At the PBEsol on rescaled r2SCAN geometries level, a freestanding (0001) thin film (t = 0.22 nm) of hexagonal TaSi₂ in P6₂22 (1-atomic-layer slab) (remark: the relaxation wasn't fully converged) shows a largest atomic magnetic moment of 0.74 μB, a lowest atomic magnetic moment (negative if opposed to the largest) of 0.00 μB and a net sum of the atomic magnetic moments (per 3-atom cell) of 0.74 μB. At the r2SCAN meta-GGA level, cleavage through a sheet of Pb on Mo sites in the (100) plane of Mo in Im-3m (2.52 Pb per nm² or 1 per 4 primitive cells of the plane, neutral cell, cut between atomic planes 1.58 Å apart) (remark: r2SCAN probably overstates the clean faces' magnetism) shows a largest atomic magnetic moment (rigidly separated, far apart) of 0.50 μB. At the r2SCAN meta-GGA level, cleavage fracture on (101̄0) planes in trigonal SiO₂ in P3₁21 (α-quartz, Si/O termination pair, cut between layers 0.61 Å apart) shows a largest atomic magnetic moment (at a rigid opening of 1.4 Å) of 0.60 μB, a largest atomic magnetic moment (at a rigid opening of 1.9 Å) of 0.62 μB, a largest atomic magnetic moment (at a rigid opening of 2.6 Å) of 0.74 μB and a largest atomic magnetic moment (at a rigid opening of 3.6 Å) of 0.75 μB. According to PBEsol on rescaled r2SCAN geometries, a free-standing [001] nanowire (d = 0.95 nm) of orthorhombic TiSi₂ in Cmcm (wire stoichiometry Ti₆Si₁₂, 18 atoms in the 1D unit cell) (remark: its moments gain little, and may vanish with more k-points) has a largest atomic magnetic moment of 0.00 μB. At the RPBE on rescaled r2SCAN geometries level, a free-standing 2.32 nm thick (0001) film of Ti in P63/mmc (10 atomic layers) (remark: functionals differ widely on its moments) shows a largest atomic magnetic moment of 0.71 μB, a lowest atomic magnetic moment (negative if opposed to the largest) of -0.14 μB and a net sum of the atomic magnetic moments (per 10-atom cell) of 1.20 μB. At the RPBE on rescaled r2SCAN geometries level, a free-standing 0.36 nm thick (110) film of Al2Sc in Fd-3m (3 atomic layers, both faces Al-terminated) shows a largest atomic magnetic moment of 0.19 μB, a lowest atomic magnetic moment (negative if opposed to the largest) of -0.05 μB and a net sum of the atomic magnetic moments (per 8-atom cell) of 0.35 μB. According to RPBE on rescaled r2SCAN geometries, a free-standing 1.78 nm thick (110) film of ZrN in Fm-3m (11 atomic layers) has a largest atomic magnetic moment of 0.22 μB, a lowest atomic magnetic moment (negative if opposed to the largest) of -0.01 μB and a net sum of the atomic magnetic moments (per 22-atom cell) of 0.43 μB. According to PBEsol on rescaled r2SCAN geometries, a freestanding (100) thin film (t = 1.28 nm) of orthorhombic NiSi in Pnma (slab of 20 atomic layers cleaved to leave Si 0.87 Å above the underlying Ni plane on each face, upper face carrying an ordered array of 5.4 N adatoms per nm²) (remark: partly reconstructed from the ideal cut; functionals differ widely on its moments) has a largest atomic magnetic moment of 0.00 μB. According to RPBE on rescaled r2SCAN geometries, a freestanding (001) thin film (t = 2.93 nm) of tetragonal TaAs in I4₁md (20 atomic layers thick, inequivalent surfaces, Ta termination on top) has a largest atomic magnetic moment of 0.67 μB, a lowest atomic magnetic moment (negative if opposed to the largest) of -0.01 μB and a net sum of the atomic magnetic moments (per 20-atom cell) of 0.69 μB. At the RPBE on rescaled PBEsol geometries level, a freestanding (0001) thin film (t = 1.19 nm) of hexagonal Co in P6₃/mmc (6-atomic-layer slab, ordered F adsorption on the top side at a coverage of 9.6 × 10¹⁴ atoms/cm²) shows a largest atomic magnetic moment of 1.96 μB, a lowest atomic magnetic moment (negative if opposed to the largest) of 0.13 μB and a net sum of the atomic magnetic moments (per 13-atom cell) of 20.82 μB. According to RPBE on rescaled r2SCAN geometries, a freestanding (0001) thin film (t = 0.72 nm) of hexagonal TaN in P6̄m2 (5 atomic layers thick, Ta-terminated top and bottom, top side covered with 6.7 ordered F adatoms per nm²) (remark: functionals differ widely on its moments) has a largest atomic magnetic moment of 0.00 μB. According to PBEsol on rescaled r2SCAN geometries, a free-standing [100] nanowire (d = 1.15 nm) of tetragonal Al₃Zr in I4/mmm (D0₂₃ structure, 24 atoms per repeat unit, composition Al₁₈Zr₆) (remark: functionals differ widely on its moments) has a largest atomic magnetic moment of 0.00 μB. At the RPBE on rescaled r2SCAN geometries level, a free-standing 0.65 nm thick (11-20) film of MoP in P-6m2 (4 atomic layers, with 5.6 O atoms/nm² adsorbed in an ordered layer on the top face) (remark: a lower magnetic state may have been missed; functionals differ widely on its moments) shows a largest atomic magnetic moment of 0.14 μB, a lowest atomic magnetic moment (negative if opposed to the largest) of -0.01 μB and a net sum of the atomic magnetic moments (per 9-atom cell) of 0.18 μB. At the r2SCAN meta-GGA level, a free-standing 1.75 nm thick (100) film of CoSi in P213 (32 atomic layers, both faces Co/Si-terminated and cut 0.87 Å above the next Co/Si layer, with 5.2 H atoms/nm² adsorbed in an ordered layer on the top face) (remark: magnetic here, unlike the bulk, perhaps spuriously; functionals differ widely on its moments) shows a largest atomic magnetic moment of 1.16 μB, a lowest atomic magnetic moment (negative if opposed to the largest) of -0.18 μB and a net sum of the atomic magnetic moments (per 33-atom cell) of 3.27 μB. At the RPBE on rescaled r2SCAN geometries level, a free-standing [001] nanowire (d = 1.06 nm) of tetragonal Al₃Ti in I4/mmm (D022, Al₃₆Ti₁₂ per repeat unit, i.e. 48 atoms) (remark: partly reconstructed from the ideal cut; functionals differ widely on its moments) shows a largest atomic magnetic moment of 0.63 μB, a lowest atomic magnetic moment (negative if opposed to the largest) of -0.07 μB and a net sum of the atomic magnetic moments (per 48-atom cell) of 2.69 μB. At the r2SCAN meta-GGA level, a free-standing [010] nanowire (d = 0.57 nm) of orthorhombic Ni₂Si in Pnma (wire stoichiometry Ni₆Si₃, 9 atoms in the 1D unit cell) (remark: magnetic here, unlike the bulk, perhaps spuriously; functionals differ widely on its moments; another spin state competes) shows a largest atomic magnetic moment of 0.43 μB, a lowest atomic magnetic moment (negative if opposed to the largest) of -0.02 μB and a net sum of the atomic magnetic moments (per 9-atom cell) of 1.19 μB. According to PBEsol on rescaled r2SCAN geometries, a freestanding (110) thin film (t = 0.61 nm) of cubic Mo₃Al in Pm3̄n (7 atomic planes, both surfaces ending in Mo 0.87 Å above the adjacent Al plane as cut) (remark: functionals differ widely on its moments) has a largest atomic magnetic moment of 0.00 μB. At the r2SCAN meta-GGA level, a free-standing [100] nanowire (d = 0.93 nm) of orthorhombic ZrSi₂ in Cmcm (wire stoichiometry Zr₅Si₁₀, 15 atoms in the 1D unit cell) (remark: partly reconstructed from the ideal cut; magnetic here, unlike the bulk, perhaps spuriously; its moments gain little, and may vanish with more k-points) shows a largest atomic magnetic moment of 0.20 μB, a lowest atomic magnetic moment (negative if opposed to the largest) of -0.01 μB and a net sum of the atomic magnetic moments (per 15-atom cell) of 0.56 μB. At the RPBE on rescaled r2SCAN geometries level, a free-standing 1.83 nm thick (100) film of TaP in I41md (11 atomic layers) (remark: functionals differ widely on its moments) shows a largest atomic magnetic moment of 0.21 μB, a lowest atomic magnetic moment (negative if opposed to the largest) of -0.03 μB and a net sum of the atomic magnetic moments (per 44-atom cell) of 0.42 μB. According to PBEsol on rescaled r2SCAN geometries, a freestanding (112) thin film (t = 1.09 nm) of tetragonal NbP in I4₁md (thickness: 10 atomic layers, termination: asymmetric (Nb on top), adsorbate: F (ordered, top side only), coverage: 3.4 atoms/nm²) (remark: functionals differ widely on its moments) has a largest atomic magnetic moment of 0.00 μB. At the r2SCAN meta-GGA level, (0001) cleavage through a layer of substitutional Pb on Ru sites in hexagonal Ru in P6₃/mmc (3.95 Pb atoms/nm² (1 per 4 primitive surface cells), charge-neutral supercell, cleaved between atomic layers 2.13 Å apart) (remark: r2SCAN probably overstates the clean faces' magnetism) shows a largest atomic magnetic moment (at a rigid opening of 0.45 Å) of 0.49 μB, a largest atomic magnetic moment (at a rigid opening of 0.52 Å) of 0.54 μB, a largest atomic magnetic moment (at a rigid opening of 0.65 Å) of 0.61 μB, a largest atomic magnetic moment (at a rigid opening of 0.9 Å) of 0.69 μB, a largest atomic magnetic moment (at a rigid opening of 1.4 Å) of 0.76 μB and a largest atomic magnetic moment (at a rigid opening of 2.2 Å) of 0.75 μB.